DFT results

At the DFT (PBEsol) level, Nb₂Ge (P-3m1) shows a mean ρ_0 × λ over crystal directions of 10.88 10⁻¹⁶ Ω m², a basal-plane ρλ of 10.98 10⁻¹⁶ Ω m², a product of resistivity and electron mean free path along the c direction of 10.68 10⁻¹⁶ Ω m², a ν_H of 0.382, a polycrystalline longitudinal sound velocity of 5.170 km/s and a S-wave velocity of the polycrystalline material of 2.262 km/s.
According to DFT (PBE), RuCoNiAl₃ (P4mm) (on the lattice of RuIrNiAl3) has a mean ρ_0 × λ over crystal directions of 14.82 10⁻¹⁶ Ω m², a basal-plane ρλ of 11.86 10⁻¹⁶ Ω m² and a product of resistivity and electron mean free path along the c direction of 29.63 10⁻¹⁶ Ω m².
At the DFT (PBEsol) level, AgCuAl (P3m1) shows a mean ρ_0 × λ over crystal directions of 9.037 10⁻¹⁶ Ω m², a basal-plane ρλ of 8.956 10⁻¹⁶ Ω m², a product of resistivity and electron mean free path along the c direction of 9.204 10⁻¹⁶ Ω m², a ν_H of 0.354, a polycrystalline longitudinal sound velocity of 4.775 km/s and a S-wave velocity of the polycrystalline material of 2.272 km/s.
At the DFT (PBE) level, NiCu₃Al (R3m) shows a mean ρ_0 × λ over crystal directions of 8.813 10⁻¹⁶ Ω m², a basal-plane ρλ of 7.781 10⁻¹⁶ Ω m² and a product of resistivity and electron mean free path along the c direction of 11.99 10⁻¹⁶ Ω m².
At the DFT (PBE) level, Fe₅Ni (P-6m2) (remark: not the ground state; doubtful) shows a mean ρ_0 × λ over crystal directions of 6.452 10⁻¹⁶ Ω m², a basal-plane ρλ of 5.035 10⁻¹⁶ Ω m² and a product of resistivity and electron mean free path along the c direction of 14.75 10⁻¹⁶ Ω m².
According to DFT (PBE), CrTi2N3 (P-3m1) has a mean ρ_0 × λ over crystal directions of 8.378 10⁻¹⁶ Ω m², a basal-plane ρλ of 7.744 10⁻¹⁶ Ω m² and a product of resistivity and electron mean free path along the c direction of 10.02 10⁻¹⁶ Ω m².
According to DFT (PBEsol), IrCu (P-6m2) has a mean ρ_0 × λ over crystal directions of 6.430 10⁻¹⁶ Ω m², a basal-plane ρλ of 5.900 10⁻¹⁶ Ω m², a product of resistivity and electron mean free path along the c direction of 7.838 10⁻¹⁶ Ω m², a ν_H of 0.340, a polycrystalline longitudinal sound velocity of 4.922 km/s and a S-wave velocity of the polycrystalline material of 2.425 km/s.
At the DFT (PBEsol) level, NiCuAl (P3m1) shows a mean ρ_0 × λ over crystal directions of 8.649 10⁻¹⁶ Ω m², a basal-plane ρλ of 8.883 10⁻¹⁶ Ω m², a product of resistivity and electron mean free path along the c direction of 8.216 10⁻¹⁶ Ω m², a ν_H of 0.328, a polycrystalline longitudinal sound velocity of 5.774 km/s and a S-wave velocity of the polycrystalline material of 2.923 km/s.
At the DFT (PBE) level, TaCo₂Al (P4/mmm) shows a mean ρ_0 × λ over crystal directions of 8.572 10⁻¹⁶ Ω m², a basal-plane ρλ of 8.607 10⁻¹⁶ Ω m², a product of resistivity and electron mean free path along the c direction of 8.504 10⁻¹⁶ Ω m², a ν_H of 0.304, a polycrystalline longitudinal sound velocity of 5.525 km/s and a S-wave velocity of the polycrystalline material of 2.932 km/s.